| crystal | space group | case | theory | remark | average electron effective mass [m_e] |
|---|---|---|---|---|---|
| Sb4S2SeTe3 | Cm | sheet, 1 layer | sX-LDA | - | 0.14 |
| SrMgZnF6 | P312 | - | r²SCAN | - | 0.55 |
| Ga4BNP4 | Cm | - | r2SCAN+D3(BJ)-ATM | - | 0.39 |
| MgTl2SiTeSe3 | Cm | - | r²SCAN | - | 0.34 |
| InSbTe2S | Cm | - | r2SCAN+D3(BJ) | doubtful: the gap is so narrow that the bands may be inverted | 0.27 |
| Ag2AuGaF6 | C2/m | - | GGA-PBEsol | - | 1.06 |
| Al2S2Se | C2/m | sheet, 2 layers | rVV10 | doubtful | 0.91 |
| BaPbHf2O6 | Imm2 | - | LDA | doubtful | 0.41 |